Br10PdY6 (P-1); r2SCAN+SOC (remark: The undoped crystal's own electrons and holes change the coefficient by 10 μV/K or more up to 10¹⁹ per cm³ at 600 K and up to 10²⁰ at 900 K, and the second set's often at heavier doping and lower temperature too. Those values, of which some even have their sign reversed, hang on the gap, and on giving electrons and holes the same relaxation time. r2SCAN usually makes a gap too narrow. HSE06 gives these bands a gap of 0.72 eV); undoped Seebeck coefficient with scattering by density of states (300 K) -489 μV/K; undoped Seebeck coefficient with scattering by density of states (600 K) -283 μV/K; undoped Seebeck coefficient with scattering by density of states (900 K) -224 μV/K
N2Sr6Te3 (I4/mmm); r2SCAN+SOC (remark: The undoped crystal's own electrons and holes change the coefficient by 10 μV/K or more up to 10¹⁸ per cm³ at 900 K, and the second set's often at heavier doping and lower temperature too. Those values hang on the gap, and on giving electrons and holes the same relaxation time. r2SCAN usually makes a gap too narrow. HSE06 gives these bands a gap of 1.59 eV); undoped Seebeck coefficient with scattering by density of states (600 K) -801 μV/K; undoped Seebeck coefficient with scattering by density of states (900 K) -591 μV/K